[r2SCAN] FeCo11 in #189: largest site-resolved magnetic moment = 2.88 Bohr magnetons, magnetization = 1.98 T, magnitude of the spin polarisation P at the Fermi energy = 67 %, E(lowest non-FM order) − E(FM) = 86 meV per magnetic atom
[r2SCAN] Ra8SnO6 in I4/mmm: ρ = 7.86 g/cm³, energy relative to competing phases = 38 meV per atom, cohesive energy E_c = 4.25 eV per atom
[r²SCAN+rVV10] Mg2CdTe3 in #58: mean atomic volume = 34.1 Å^3/atom
[r²SCANh] Zr3GeO7 in P-1: mean atomic volume = 12.2 Å^3/atom